Relaxed structures from a DFT study of Ni at the (11-24)[1-100] symmetric tilt grain boundary in hcp Ru

They can include metastable forms and reference structures, such as a clean host or a free molecule. Learned potentials proposed many of the starting structures, and made any amorphous part.

A periodic cell (1 Ni and 119 Ru atoms), relaxed in r2SCAN with the first 20 atoms held:
120
Lattice="4.6836 -6.8859 0 4.6836 6.8859 0 0 0 25.7668" pbc="T T T"
Ru 4.286 -2.728 0
Ru 2.739 0.715 0
Ru 7.423 0.715 0
Ru 4.286 4.158 0
Ru 5.076 -5.179 1.162
Ru 1.949 -1.736 1.162
Ru 6.634 -1.736 1.162
Ru 5.076 1.707 1.162
Ru 4.274 -0.718 1.78
Ru 2.751 2.725 1.78
Ru 7.434 2.725 1.78
Ru 4.275 6.168 1.78
Ru 4.274 -0.718 23.987
Ru 2.751 2.725 23.987
Ru 7.434 2.725 23.987
Ru 4.275 6.168 23.987
Ru 5.076 -5.179 24.605
Ru 1.949 -1.736 24.605
Ru 6.634 -1.736 24.605
Ru 5.076 1.707 24.605
Ru 5.043 -3.054 2.62
Ru 1.981 0.39 2.62
Ru 6.665 0.39 2.618
Ru 5.043 3.833 2.621
Ru 4.255 -5.436 3.56
Ru 2.77 -1.995 3.564
Ru 7.454 -1.993 3.563
Ru 4.256 1.447 3.564
Ru 5.073 -0.932 4.338
Ru 1.953 2.512 4.342
Ru 6.635 2.513 4.34
Ru 5.072 5.956 4.339
Ru 4.3 -3.317 5.198
Ru 2.726 0.127 5.197
Ru 7.409 0.124 5.197
Ru 4.298 3.565 5.201
Ru 5.078 -5.688 6.017
Ru 1.948 -2.244 6.019
Ru 6.629 -2.246 6.017
Ru 5.078 1.197 6.017
Ru 4.289 -1.198 6.884
Ru 2.734 2.246 6.883
Ru 7.421 2.247 6.88
Ru 4.287 5.69 6.88
Ru 5.067 -3.574 7.701
Ru 1.956 -0.126 7.704
Ru 6.645 -0.122 7.702
Ru 5.066 3.318 7.7
Ru 4.292 -5.961 8.565
Ru 2.734 -2.505 8.57
Ru 7.416 -2.517 8.564
Ru 4.294 0.924 8.566
Ru 5.118 -1.451 9.332
Ru 1.929 1.998 9.346
Ru 6.593 2.005 9.335
Ru 5.111 5.43 9.333
Ru 4.332 -3.833 10.281
Ru 2.702 -0.39 10.259
Ru 7.379 -0.367 10.279
Ru 4.297 3.059 10.262
Ru 5.101 -6.168 11.117
Ru 1.926 -2.722 11.121
Ru 6.629 -2.727 11.101
Ru 5.078 0.721 11.117
Ru 4.291 -1.7 11.718
Ni 2.715 1.727 11.685
Ru 7.411 1.751 11.729
Ru 4.283 5.178 11.718
Ru 5.113 -4.167 12.885
Ru 1.955 -0.678 12.887
Ru 6.628 -0.714 12.883
Ru 5.039 2.725 12.882
Ru 4.286 -1.709 14.038
Ru 2.723 1.743 13.996
Ru 7.419 1.744 14.04
Ru 4.295 5.177 14.04
Ru 5.095 -6.167 14.643
Ru 1.931 -2.723 14.642
Ru 6.623 -2.732 14.647
Ru 5.091 0.716 14.644
Ru 4.323 -3.828 15.496
Ru 2.699 -0.378 15.486
Ru 7.383 -0.389 15.489
Ru 4.315 3.044 15.485
Ru 5.113 -1.448 16.433
Ru 1.922 1.992 16.409
Ru 6.597 1.996 16.435
Ru 5.111 5.436 16.435
Ru 4.294 -5.957 17.21
Ru 2.731 -2.513 17.208
Ru 7.416 -2.512 17.21
Ru 4.298 0.93 17.208
Ru 5.071 -3.573 18.056
Ru 1.96 -0.126 18.06
Ru 6.644 -0.126 18.064
Ru 5.065 3.318 18.062
Ru 4.29 -1.197 18.884
Ru 2.735 2.245 18.877
Ru 7.42 2.246 18.884
Ru 4.289 5.689 18.884
Ru 5.08 -5.688 19.751
Ru 1.948 -2.246 19.751
Ru 6.632 -2.246 19.751
Ru 5.079 1.197 19.752
Ru 4.303 -3.318 20.571
Ru 2.725 0.125 20.571
Ru 7.408 0.126 20.573
Ru 4.301 3.567 20.572
Ru 5.073 -0.932 21.425
Ru 1.954 2.512 21.424
Ru 6.638 2.511 21.424
Ru 5.074 5.953 21.425
Ru 4.257 -5.439 22.203
Ru 2.77 -1.996 22.204
Ru 7.454 -1.996 22.204
Ru 4.256 1.446 22.204
Ru 5.045 -3.054 23.147
Ru 1.981 0.389 23.147
Ru 6.665 0.389 23.147
Ru 5.045 3.832 23.147

A periodic cell (1 Ni and 119 Ru atoms), relaxed in r2SCAN with the first 20 atoms held:
120
Lattice="4.6836 -6.8859 0 4.6836 6.8859 0 0 0 25.7668" pbc="T T T"
Ru 4.286 -2.728 0
Ru 2.739 0.715 0
Ru 7.423 0.715 0
Ru 4.286 4.158 0
Ru 5.076 -5.179 1.162
Ru 1.949 -1.736 1.162
Ru 6.634 -1.736 1.162
Ru 5.076 1.707 1.162
Ru 4.274 -0.718 1.78
Ru 2.751 2.725 1.78
Ru 7.434 2.725 1.78
Ru 4.275 6.168 1.78
Ru 4.274 -0.718 23.987
Ru 2.751 2.725 23.987
Ru 7.434 2.725 23.987
Ru 4.275 6.168 23.987
Ru 5.076 -5.179 24.605
Ru 1.949 -1.736 24.605
Ru 6.634 -1.736 24.605
Ru 5.076 1.707 24.605
Ru 5.045 -3.052 2.62
Ru 1.982 0.39 2.621
Ru 6.665 0.386 2.622
Ru 5.043 3.832 2.623
Ru 4.257 -5.436 3.564
Ru 2.771 -1.992 3.562
Ru 7.454 -1.99 3.561
Ru 4.254 1.452 3.561
Ru 5.072 -0.928 4.339
Ru 1.955 2.512 4.342
Ru 6.636 2.514 4.339
Ru 5.074 5.956 4.336
Ru 4.298 -3.313 5.193
Ru 2.728 0.121 5.193
Ru 7.41 0.129 5.196
Ru 4.302 3.576 5.194
Ru 5.081 -5.672 6.025
Ru 1.944 -2.25 6.017
Ru 6.631 -2.247 6.012
Ru 5.079 1.198 6.018
Ru 4.297 -1.179 6.88
Ru 2.743 2.248 6.874
Ru 7.425 2.244 6.872
Ru 4.293 5.698 6.879
Ru 5.066 -3.566 7.689
Ru 1.963 -0.126 7.7
Ru 6.625 -0.123 7.692
Ru 5.06 3.328 7.709
Ru 7.406 -2.508 8.544
Ru 4.305 0.928 8.538
Ru 4.291 -5.953 8.552
Ru 2.746 -2.506 8.559
Ni 5.119 -1.445 9.29
Ru 1.909 2.002 9.319
Ru 6.595 1.993 9.317
Ru 5.118 5.445 9.33
Ru 4.334 -3.809 10.272
Ru 2.707 -0.377 10.268
Ru 7.384 -0.392 10.261
Ru 4.334 3.06 10.263
Ru 5.091 -6.167 11.092
Ru 1.939 -2.715 11.111
Ru 6.604 -2.722 11.069
Ru 5.099 0.72 11.106
Ru 4.338 -1.672 11.674
Ru 2.732 1.765 11.716
Ru 7.424 1.752 11.708
Ru 4.284 5.178 11.719
Ru 5.079 -4.162 12.898
Ru 1.942 -0.711 12.893
Ru 6.635 -0.714 12.88
Ru 5.085 2.716 12.865
Ru 4.275 -1.729 14.006
Ru 2.734 1.728 14.038
Ru 7.421 1.727 14.035
Ru 4.288 5.171 14.042
Ru 1.933 -2.735 14.649
Ru 5.091 -6.179 14.656
Ru 6.615 -2.73 14.655
Ru 5.088 0.704 14.652
Ru 4.322 -3.837 15.494
Ru 2.706 -0.401 15.491
Ru 7.382 -0.397 15.495
Ru 4.321 3.045 15.491
Ru 5.107 -1.451 16.425
Ru 1.913 1.988 16.436
Ru 6.596 1.989 16.433
Ru 5.111 5.432 16.437
Ru 4.294 -5.961 17.213
Ru 2.728 -2.518 17.212
Ru 7.412 -2.517 17.213
Ru 4.293 0.925 17.211
Ru 5.065 -3.573 18.066
Ru 1.958 -0.131 18.067
Ru 6.64 -0.131 18.066
Ru 5.064 3.312 18.066
Ru 4.288 -1.202 18.883
Ru 2.736 2.241 18.886
Ru 7.418 2.24 18.885
Ru 4.288 5.684 18.887
Ru 5.078 -5.692 19.754
Ru 1.947 -2.25 19.754
Ru 6.63 -2.249 19.754
Ru 5.077 1.194 19.754
Ru 4.3 -3.321 20.574
Ru 2.724 0.121 20.573
Ru 7.407 0.122 20.574
Ru 4.301 3.565 20.574
Ru 5.072 -0.934 21.427
Ru 1.953 2.509 21.427
Ru 6.636 2.51 21.427
Ru 5.072 5.952 21.428
Ru 4.255 -5.441 22.205
Ru 2.77 -1.998 22.205
Ru 7.453 -1.998 22.206
Ru 4.255 1.444 22.204
Ru 5.045 -3.055 23.148
Ru 1.981 0.389 23.149
Ru 6.664 0.388 23.148
Ru 5.045 3.831 23.149

A periodic cell (1 Ni and 120 Ru atoms), relaxed in r2SCAN with the first 20 atoms held:
121
Lattice="4.6836 -6.8859 0 4.6836 6.8859 0 0 0 25.7668" pbc="T T T"
Ru 4.286 -2.728 0
Ru 2.739 0.715 0
Ru 7.423 0.715 0
Ru 4.286 4.158 0
Ru 5.076 -5.179 1.162
Ru 1.949 -1.736 1.162
Ru 6.634 -1.736 1.162
Ru 5.076 1.707 1.162
Ru 4.274 -0.718 1.78
Ru 2.751 2.725 1.78
Ru 7.434 2.725 1.78
Ru 4.275 6.168 1.78
Ru 4.274 -0.718 23.987
Ru 2.751 2.725 23.987
Ru 7.434 2.725 23.987
Ru 4.275 6.168 23.987
Ru 5.076 -5.179 24.605
Ru 1.949 -1.736 24.605
Ru 6.634 -1.736 24.605
Ru 5.076 1.707 24.605
Ru 5.043 -3.055 2.606
Ru 1.981 0.387 2.608
Ru 6.665 0.387 2.607
Ru 5.044 3.83 2.607
Ru 4.254 -5.442 3.545
Ru 2.769 -1.997 3.547
Ru 7.454 -1.999 3.546
Ru 4.253 1.445 3.544
Ru 5.073 -0.933 4.317
Ru 1.95 2.508 4.319
Ru 6.635 2.512 4.316
Ru 5.071 5.951 4.323
Ru 4.299 -3.323 5.163
Ru 2.723 0.123 5.168
Ru 7.409 0.119 5.169
Ru 4.299 3.565 5.168
Ru 5.08 -5.699 5.987
Ru 1.946 -2.252 5.988
Ru 6.628 -2.25 5.986
Ru 5.08 1.188 5.98
Ru 4.289 -1.205 6.838
Ru 2.729 2.247 6.839
Ru 7.425 2.238 6.838
Ru 4.287 5.681 6.853
Ru 5.062 -3.584 7.655
Ru 1.956 -0.133 7.67
Ru 6.638 -0.133 7.661
Ru 5.068 3.312 7.66
Ru 4.293 -5.977 8.509
Ru 2.736 -2.5 8.516
Ru 7.409 -2.525 8.522
Ru 4.285 0.918 8.469
Ru 5.098 -1.461 9.284
Ru 1.897 1.981 9.284
Ru 6.638 2.017 9.266
Ru 5.11 5.42 9.308
Ru 4.31 -3.864 10.223
Ru 2.695 -0.395 10.24
Ru 7.398 -0.387 10.228
Ru 4.315 3.04 10.217
Ru 5.138 0.691 10.85
Ru 5.067 -6.203 11.064
Ru 1.918 -2.747 11.094
Ru 6.596 -2.715 11.068
Ru 4.29 -1.78 11.687
Ru 7.401 1.727 11.712
Ru 2.639 1.801 11.681
Ru 4.267 5.146 11.71
Ru 5.062 -4.169 12.884
Ru 1.894 -0.731 12.883
Ru 6.604 -0.733 12.884
Ni 4.147 0.357 12.883
Ru 5.069 2.72 12.884
Ru 4.292 -1.778 14.08
Ru 7.403 1.728 14.054
Ru 2.642 1.802 14.086
Ru 4.268 5.147 14.057
Ru 5.067 -6.202 14.704
Ru 1.921 -2.746 14.673
Ru 6.598 -2.713 14.699
Ru 5.137 0.692 14.918
Ru 4.31 -3.863 15.544
Ru 2.697 -0.394 15.528
Ru 7.4 -0.385 15.539
Ru 4.315 3.042 15.552
Ru 5.099 -1.459 16.484
Ru 1.898 1.983 16.481
Ru 6.639 2.018 16.5
Ru 5.11 5.423 16.459
Ru 7.409 -2.524 17.245
Ru 4.293 -5.976 17.258
Ru 2.736 -2.499 17.251
Ru 4.285 0.918 17.299
Ru 5.061 -3.582 18.11
Ru 1.958 -0.132 18.097
Ru 6.641 -0.131 18.106
Ru 5.068 3.313 18.105
Ru 4.29 -1.205 18.929
Ru 2.729 2.248 18.928
Ru 7.425 2.239 18.929
Ru 4.287 5.68 18.915
Ru 5.08 -5.697 19.779
Ru 1.948 -2.251 19.779
Ru 6.63 -2.249 19.781
Ru 5.081 1.19 19.787
Ru 4.302 -3.323 20.605
Ru 2.722 0.123 20.6
Ru 7.408 0.12 20.599
Ru 4.301 3.564 20.6
Ru 5.073 -0.933 21.45
Ru 1.951 2.509 21.448
Ru 5.072 5.951 21.444
Ru 6.636 2.512 21.45
Ru 4.255 -5.442 22.221
Ru 2.77 -1.998 22.221
Ru 7.454 -1.999 22.221
Ru 4.253 1.444 22.222
Ru 5.044 -3.056 23.16
Ru 1.981 0.387 23.159
Ru 6.665 0.387 23.16
Ru 5.045 3.83 23.159

A periodic cell (1 Ni and 119 Ru atoms), relaxed in r2SCAN with the first 20 atoms held:
120
Lattice="4.6836 -6.8859 0 4.6836 6.8859 0 0 0 25.7668" pbc="T T T"
Ru 4.286 -2.728 0
Ru 2.739 0.715 0
Ru 7.423 0.715 0
Ru 4.286 4.158 0
Ru 5.076 -5.179 1.162
Ru 1.949 -1.736 1.162
Ru 6.634 -1.736 1.162
Ru 5.076 1.707 1.162
Ru 4.274 -0.718 1.78
Ru 2.751 2.725 1.78
Ru 7.434 2.725 1.78
Ru 4.275 6.168 1.78
Ru 4.274 -0.718 23.987
Ru 2.751 2.725 23.987
Ru 7.434 2.725 23.987
Ru 4.275 6.168 23.987
Ru 5.076 -5.179 24.605
Ru 1.949 -1.736 24.605
Ru 6.634 -1.736 24.605
Ru 5.076 1.707 24.605
Ru 5.044 -3.054 2.618
Ru 1.981 0.388 2.62
Ru 6.664 0.389 2.618
Ru 5.043 3.832 2.619
Ru 4.255 -5.438 3.562
Ru 2.77 -1.994 3.561
Ru 7.453 -1.996 3.562
Ru 4.255 1.448 3.562
Ru 5.072 -0.931 4.339
Ru 1.952 2.511 4.339
Ru 6.636 2.513 4.338
Ru 5.072 5.956 4.337
Ru 4.299 -3.317 5.192
Ru 2.725 0.126 5.194
Ru 7.409 0.126 5.193
Ru 4.3 3.569 5.193
Ru 5.078 -5.69 6.013
Ru 1.946 -2.247 6.014
Ru 6.63 -2.245 6.014
Ru 5.077 1.192 6.017
Ru 4.288 -1.197 6.88
Ru 2.734 2.245 6.882
Ru 7.42 2.245 6.879
Ru 4.289 5.686 6.881
Ru 5.065 -3.571 7.7
Ru 1.957 -0.128 7.7
Ru 6.642 -0.129 7.699
Ru 5.067 3.312 7.698
Ru 4.294 -5.955 8.553
Ru 2.73 -2.51 8.557
Ru 7.416 -2.513 8.556
Ru 4.293 0.932 8.558
Ru 5.112 -1.449 9.332
Ru 1.909 2.007 9.337
Ru 6.6 1.998 9.332
Ru 5.112 5.434 9.33
Ru 4.315 -3.837 10.281
Ru 2.695 -0.387 10.271
Ru 7.382 -0.385 10.258
Ru 4.326 3.046 10.275
Ru 5.087 -6.172 11.111
Ru 1.929 -2.721 11.123
Ru 6.617 -2.729 11.116
Ru 5.098 0.708 11.1
Ru 4.288 -1.708 11.731
Ru 2.735 1.734 11.725
Ru 7.411 1.714 11.73
Ru 4.277 5.184 11.73
Ru 5.094 -4.161 12.884
Ru 1.932 -0.709 12.884
Ni 6.646 -0.709 12.884
Ru 5.082 2.716 12.884
Ru 4.29 -1.706 14.036
Ru 2.738 1.734 14.041
Ru 7.414 1.713 14.036
Ru 4.279 5.185 14.037
Ru 1.933 -2.72 14.644
Ru 5.088 -6.172 14.657
Ru 6.62 -2.729 14.652
Ru 5.099 0.709 14.67
Ru 4.316 -3.836 15.486
Ru 2.698 -0.386 15.497
Ru 7.384 -0.385 15.51
Ru 4.327 3.047 15.493
Ru 5.114 -1.448 16.436
Ru 1.912 2.009 16.428
Ru 6.602 1.999 16.434
Ru 5.113 5.436 16.438
Ru 4.296 -5.955 17.215
Ru 2.731 -2.509 17.21
Ru 7.417 -2.513 17.212
Ru 4.295 0.932 17.21
Ru 5.064 -3.569 18.066
Ru 1.96 -0.127 18.067
Ru 6.644 -0.128 18.068
Ru 5.067 3.314 18.067
Ru 4.29 -1.198 18.887
Ru 2.735 2.245 18.885
Ru 7.42 2.245 18.888
Ru 4.29 5.686 18.887
Ru 5.079 -5.689 19.754
Ru 1.949 -2.247 19.753
Ru 6.632 -2.244 19.754
Ru 5.078 1.193 19.75
Ru 4.302 -3.318 20.576
Ru 2.725 0.126 20.574
Ru 7.408 0.126 20.574
Ru 4.303 3.568 20.576
Ru 5.074 -0.931 21.428
Ru 1.954 2.512 21.428
Ru 6.637 2.513 21.428
Ru 5.073 5.955 21.429
Ru 4.256 -5.438 22.205
Ru 2.771 -1.994 22.207
Ru 7.454 -1.996 22.206
Ru 4.256 1.447 22.204
Ru 5.045 -3.054 23.148
Ru 1.982 0.388 23.147
Ru 6.665 0.389 23.149
Ru 5.045 3.831 23.148

A periodic cell (1 Ni and 119 Ru atoms), relaxed in r2SCAN with the first 20 atoms held:
120
Lattice="4.6836 -6.8859 0 4.6836 6.8859 0 0 0 25.7668" pbc="T T T"
Ru 4.286 -2.728 0
Ru 2.739 0.715 0
Ru 7.423 0.715 0
Ru 4.286 4.158 0
Ru 5.076 -5.179 1.162
Ru 1.949 -1.736 1.162
Ru 6.634 -1.736 1.162
Ru 5.076 1.707 1.162
Ru 4.274 -0.718 1.78
Ru 2.751 2.725 1.78
Ru 7.434 2.725 1.78
Ru 4.275 6.168 1.78
Ru 4.274 -0.718 23.987
Ru 2.751 2.725 23.987
Ru 7.434 2.725 23.987
Ru 4.275 6.168 23.987
Ru 5.076 -5.179 24.605
Ru 1.949 -1.736 24.605
Ru 6.634 -1.736 24.605
Ru 5.076 1.707 24.605
Ru 5.043 -3.053 2.619
Ru 1.982 0.39 2.618
Ru 6.665 0.391 2.615
Ru 5.043 3.834 2.617
Ru 4.255 -5.434 3.558
Ru 2.77 -1.992 3.559
Ru 7.453 -1.995 3.561
Ru 4.255 1.451 3.558
Ru 5.073 -0.933 4.34
Ru 1.951 2.512 4.339
Ru 6.636 2.511 4.342
Ru 5.072 5.957 4.337
Ru 4.299 -3.316 5.193
Ru 2.724 0.128 5.194
Ru 7.411 0.128 5.189
Ru 4.3 3.57 5.192
Ru 5.077 -5.693 6.014
Ru 1.947 -2.245 6.009
Ru 6.631 -2.245 6.013
Ru 5.078 1.197 6.01
Ru 4.285 -1.192 6.877
Ru 2.737 2.249 6.872
Ru 7.417 2.248 6.88
Ru 4.293 5.69 6.874
Ru 5.065 -3.565 7.697
Ru 1.957 -0.117 7.708
Ru 6.641 -0.124 7.695
Ru 5.07 3.314 7.702
Ru 7.409 -2.496 8.536
Ru 4.295 0.936 8.548
Ru 4.29 -5.956 8.556
Ru 2.728 -2.511 8.553
Ru 5.114 -1.44 9.309
Ru 1.915 2.007 9.325
Ru 6.602 2 9.334
Ru 5.107 5.435 9.326
Ru 7.362 -0.404 10.243
Ru 4.334 -3.824 10.273
Ru 2.706 -0.389 10.27
Ru 4.312 3.052 10.274
Ni 6.616 -2.755 11.048
Ru 5.093 -6.166 11.108
Ru 1.929 -2.732 11.107
Ru 5.094 0.713 11.113
Ru 4.317 -1.711 11.717
Ru 2.719 1.747 11.715
Ru 7.43 1.718 11.721
Ru 4.25 5.185 11.714
Ru 5.101 -4.133 12.894
Ru 6.629 -0.76 12.865
Ru 1.944 -0.73 12.857
Ru 5.083 2.724 12.891
Ru 4.293 -1.713 14.043
Ru 2.732 1.737 14.037
Ru 7.42 1.728 14.038
Ru 4.281 5.168 14.039
Ru 5.092 -6.177 14.656
Ru 1.936 -2.733 14.656
Ru 6.618 -2.732 14.692
Ru 5.094 0.71 14.658
Ru 4.318 -3.839 15.499
Ru 2.699 -0.394 15.49
Ru 7.383 -0.396 15.494
Ru 4.324 3.047 15.498
Ru 5.11 -1.448 16.444
Ru 1.913 1.992 16.436
Ru 6.596 1.992 16.438
Ru 5.112 5.436 16.436
Ru 4.295 -5.96 17.214
Ru 2.728 -2.515 17.216
Ru 7.416 -2.514 17.223
Ru 4.293 0.928 17.215
Ru 5.065 -3.572 18.071
Ru 1.959 -0.128 18.07
Ru 6.643 -0.127 18.072
Ru 5.066 3.314 18.07
Ru 4.288 -1.201 18.89
Ru 2.736 2.243 18.889
Ru 7.42 2.242 18.888
Ru 4.29 5.686 18.889
Ru 5.078 -5.691 19.756
Ru 1.948 -2.249 19.756
Ru 6.631 -2.249 19.757
Ru 5.078 1.194 19.756
Ru 4.301 -3.32 20.577
Ru 2.724 0.123 20.577
Ru 7.408 0.123 20.577
Ru 4.301 3.566 20.577
Ru 5.073 -0.933 21.43
Ru 1.954 2.511 21.43
Ru 6.637 2.511 21.429
Ru 5.073 5.953 21.43
Ru 4.255 -5.441 22.206
Ru 2.77 -1.997 22.207
Ru 7.454 -1.997 22.207
Ru 4.256 1.445 22.206
Ru 5.045 -3.055 23.149
Ru 1.981 0.389 23.149
Ru 6.665 0.389 23.15
Ru 5.045 3.831 23.149

A periodic cell (1 Ni and 119 Ru atoms), relaxed in r2SCAN with the first 20 atoms held:
120
Lattice="4.6836 -6.8859 0 4.6836 6.8859 0 0 0 25.7668" pbc="T T T"
Ru 4.286 -2.728 0
Ru 2.739 0.715 0
Ru 7.423 0.715 0
Ru 4.286 4.158 0
Ru 5.076 -5.179 1.162
Ru 1.949 -1.736 1.162
Ru 6.634 -1.736 1.162
Ru 5.076 1.707 1.162
Ru 4.274 -0.718 1.78
Ru 2.751 2.725 1.78
Ru 7.434 2.725 1.78
Ru 4.275 6.168 1.78
Ru 4.274 -0.718 23.987
Ru 2.751 2.725 23.987
Ru 7.434 2.725 23.987
Ru 4.275 6.168 23.987
Ru 5.076 -5.179 24.605
Ru 1.949 -1.736 24.605
Ru 6.634 -1.736 24.605
Ru 5.076 1.707 24.605
Ru 5.044 -3.054 2.616
Ru 1.981 0.389 2.617
Ru 6.666 0.389 2.62
Ru 5.044 3.832 2.616
Ru 4.258 -5.443 3.565
Ru 2.77 -1.998 3.563
Ru 7.455 -1.997 3.563
Ru 4.257 1.445 3.562
Ru 5.074 -0.936 4.339
Ru 1.956 2.509 4.342
Ru 6.638 2.508 4.34
Ru 5.074 5.951 4.339
Ru 4.301 -3.324 5.194
Ru 2.727 0.12 5.191
Ru 7.408 0.118 5.196
Ru 4.302 3.562 5.198
Ru 5.081 -5.695 6.018
Ru 6.632 -2.251 6.015
Ru 1.949 -2.249 6.014
Ru 5.08 1.19 6.012
Ru 4.288 -1.207 6.88
Ru 2.742 2.25 6.887
Ru 7.424 2.239 6.881
Ru 4.295 5.681 6.88
Ru 5.067 -3.581 7.694
Ru 1.965 -0.13 7.698
Ru 6.646 -0.121 7.698
Ru 5.071 3.305 7.699
Ru 4.286 -5.967 8.547
Ru 2.734 -2.514 8.567
Ru 7.418 -2.503 8.569
Ru 4.298 0.919 8.552
Ru 5.116 -1.456 9.33
Ru 1.912 1.989 9.325
Ru 6.605 1.975 9.324
Ru 5.121 5.42 9.334
Ni 7.38 -0.396 10.216
Ru 4.326 -3.845 10.266
Ru 2.696 -0.405 10.269
Ru 4.331 3.034 10.262
Ru 5.096 -6.18 11.104
Ru 1.93 -2.744 11.131
Ru 6.637 -2.715 11.141
Ru 5.093 0.691 11.115
Ru 4.285 -1.722 11.717
Ru 2.738 1.718 11.709
Ru 7.434 1.662 11.692
Ru 4.232 5.176 11.692
Ru 5.08 -4.152 12.877
Ru 1.937 -0.713 12.88
Ru 6.634 -0.722 12.851
Ru 5.08 2.738 12.877
Ru 4.287 -1.701 14.042
Ru 2.727 1.748 14.036
Ru 7.404 1.751 14.017
Ru 4.294 5.192 14.027
Ru 1.931 -2.718 14.65
Ru 5.088 -6.164 14.651
Ru 6.614 -2.717 14.657
Ru 5.086 0.727 14.652
Ru 4.314 -3.831 15.489
Ru 2.698 -0.38 15.494
Ru 7.388 -0.379 15.49
Ru 4.32 3.062 15.491
Ru 5.107 -1.443 16.437
Ru 1.91 2.003 16.434
Ru 6.598 1.999 16.429
Ru 5.107 5.444 16.434
Ru 4.292 -5.951 17.21
Ru 2.728 -2.508 17.212
Ru 7.412 -2.508 17.211
Ru 4.292 0.936 17.21
Ru 5.062 -3.564 18.064
Ru 1.958 -0.122 18.065
Ru 6.642 -0.122 18.063
Ru 5.065 3.321 18.063
Ru 4.287 -1.193 18.887
Ru 2.734 2.25 18.886
Ru 7.417 2.25 18.885
Ru 4.287 5.692 18.885
Ru 5.077 -5.685 19.753
Ru 1.946 -2.242 19.753
Ru 6.63 -2.242 19.753
Ru 5.077 1.2 19.752
Ru 4.3 -3.315 20.574
Ru 2.723 0.129 20.573
Ru 7.406 0.128 20.572
Ru 4.301 3.571 20.573
Ru 5.072 -0.93 21.427
Ru 1.953 2.514 21.426
Ru 6.636 2.514 21.427
Ru 5.072 5.956 21.427
Ru 4.255 -5.437 22.204
Ru 2.77 -1.994 22.205
Ru 7.454 -1.994 22.205
Ru 4.255 1.448 22.204
Ru 5.045 -3.053 23.148
Ru 1.981 0.39 23.148
Ru 6.665 0.39 23.148
Ru 5.044 3.832 23.147

A slab (1 Ni and 119 Ru atoms, net moment 4.5 μB), relaxed in r2SCAN with the first 20 atoms held:
120
Lattice="4.6836 -6.8859 0 4.6836 6.8859 0 0 0 37.31" pbc="T T F"
Ru 4.282 -0.715 16.455
Ru 2.748 2.728 16.455
Ru 7.431 2.728 16.455
Ru 4.282 6.171 16.455
Ru 5.079 -5.176 17.073
Ru 1.951 -1.733 17.073
Ru 6.635 -1.733 17.073
Ru 5.079 1.71 17.073
Ru 4.288 -2.728 18.237
Ru 2.741 0.715 18.237
Ru 7.425 0.715 18.237
Ru 4.289 4.158 18.237
Ru 5.077 -5.18 19.399
Ru 1.953 -1.737 19.399
Ru 6.638 -1.737 19.399
Ru 5.076 1.706 19.399
Ru 4.279 -0.718 20.015
Ru 2.751 2.725 20.015
Ru 7.434 2.725 20.015
Ru 4.279 6.168 20.015
Ru 2.736 1.694 6.521
Ru 7.444 1.721 6.53
Ru 4.303 5.191 6.5
Ru 5.079 -6.186 7.233
Ru 1.931 -2.821 7.278
Ru 6.687 -2.775 7.329
Ru 5.042 0.733 7.276
Ru 4.322 -3.805 8.005
Ru 2.744 -0.37 8.029
Ru 7.388 -0.368 8
Ru 4.302 3.095 7.981
Ru 5.049 -1.421 8.808
Ru 1.946 1.997 8.881
Ru 6.616 1.988 8.884
Ru 5.085 5.464 8.872
Ru 4.295 -5.933 9.682
Ru 2.743 -2.511 9.689
Ru 7.426 -2.515 9.716
Ru 4.294 0.928 9.698
Ru 5.076 -3.569 10.534
Ru 1.963 -0.135 10.541
Ru 6.632 -0.138 10.54
Ru 5.066 3.323 10.543
Ru 4.297 -1.187 11.354
Ru 2.736 2.248 11.378
Ru 7.418 2.243 11.367
Ru 4.296 5.704 11.371
Ru 5.084 -5.686 12.213
Ru 1.948 -2.251 12.211
Ru 6.626 -2.247 12.22
Ru 5.087 1.198 12.219
Ru 4.299 -3.31 13.049
Ru 2.73 0.122 13.045
Ru 7.411 0.131 13.053
Ru 4.301 3.57 13.05
Ru 5.074 -0.923 13.897
Ru 1.955 2.52 13.9
Ru 6.638 2.521 13.903
Ru 5.078 5.965 13.898
Ru 4.259 -5.43 14.676
Ru 2.77 -1.987 14.675
Ru 7.455 -1.986 14.681
Ru 4.259 1.459 14.678
Ru 5.048 -3.055 15.613
Ru 1.984 0.388 15.611
Ru 6.666 0.386 15.611
Ru 5.049 3.832 15.616
Ru 5.046 -3.054 20.855
Ru 1.984 0.389 20.854
Ru 6.668 0.389 20.855
Ru 5.046 3.831 20.856
Ru 4.259 -5.437 21.797
Ru 2.771 -1.994 21.796
Ru 7.455 -1.994 21.796
Ru 4.26 1.448 21.797
Ru 5.075 -0.932 22.576
Ru 1.956 2.511 22.576
Ru 6.64 2.51 22.579
Ru 5.077 5.953 22.575
Ru 4.304 -3.319 23.429
Ru 2.727 0.125 23.425
Ru 7.41 0.125 23.429
Ru 4.304 3.57 23.427
Ru 5.083 -5.682 24.244
Ru 1.948 -2.24 24.244
Ru 6.63 -2.239 24.242
Ru 5.083 1.205 24.246
Ru 4.293 -1.199 25.108
Ru 2.735 2.243 25.108
Ru 7.42 2.246 25.113
Ru 4.296 5.694 25.107
Ru 5.076 -3.58 25.938
Ru 1.952 -0.137 25.94
Ru 6.638 -0.137 25.94
Ru 5.08 3.309 25.937
Ru 4.302 -5.961 26.777
Ru 2.73 -2.516 26.776
Ru 7.417 -2.52 26.761
Ru 4.299 0.936 26.773
Ru 5.068 -1.437 27.596
Ru 1.954 1.998 27.598
Ru 6.631 1.995 27.615
Ru 5.087 5.439 27.6
Ru 4.288 3.047 28.442
Ru 4.284 -3.832 28.456
Ru 2.74 -0.391 28.455
Ru 7.428 -0.385 28.462
Ru 5.059 -6.188 29.321
Ru 1.977 -2.759 29.331
Ru 6.625 -2.745 29.258
Ru 5.057 0.698 29.324
Ru 4.313 -1.7 30.046
Ru 7.404 1.733 30.068
Ru 2.72 1.755 30.087
Ru 4.311 5.204 30.096
Ru 5.11 -4.085 30.83
Ru 1.945 -0.665 30.82
Ru 6.662 -0.688 30.836
Ru 5.028 2.805 30.814
Ni 2.786 3.816 31.506
